Simulation summary

- Mg2SnGeP4 (I-4): GLLB-SC theoretical energy gap at the GLLB-SC level 2.74 eV